First-principles data

HfTa2Al2 (P4/mbm) by MACE-MPA-0 (machine-learned potential) => lowest optical phonon at the zone centre (negative if imaginary) 59.08 cm⁻¹
Ni2SrSi2 (I4/mmm) by MACE-MPA-0 (machine-learned potential) => lowest optical phonon at the zone centre (negative if imaginary) 96.56 cm⁻¹
GaIr3Hf3Ge2 (P-62m) by PBEsol => lowest optical phonon at the zone centre (negative if imaginary) -41.76 cm⁻¹
Ag4AuBa5 (P4/mmm) by PET-MAD-S 1.6 (machine-learned potential) => lowest optical phonon at the zone centre (negative if imaginary) 16.13 cm⁻¹
Ga5N2P3 (Imm2) by MACE-MPA-0 (machine-learned potential) => lowest optical phonon at the zone centre (negative if imaginary) 76.78 cm⁻¹
Ga5PAs3Sb (R3m) by PBEsol => lowest optical phonon at the zone centre (negative if imaginary) 37.82 cm⁻¹
Ca3IrSn3 (C2/m) by PET-MAD-S 1.6 (machine-learned potential) => lowest optical phonon at the zone centre (negative if imaginary) 42.35 cm⁻¹
LaAuS2 (Pmma) by PET-MAD-S 1.6 (machine-learned potential) => lowest optical phonon at the zone centre (negative if imaginary) 30.95 cm⁻¹
MnCo4 (I4/m) by MEAM (force field) => lowest optical phonon at the zone centre (negative if imaginary) 173.2 cm⁻¹
Mo8TaTi3 (Immm) by EAM (force field) => lowest optical phonon at the zone centre (negative if imaginary) 112.2 cm⁻¹
CuRu6Ta5 (Immm) by PBEsol => lowest optical phonon at the zone centre (negative if imaginary) 73.20 cm⁻¹
Cr2Ti2C3 (R-3m) by PBEsol => lowest optical phonon at the zone centre (negative if imaginary) 84.28 cm⁻¹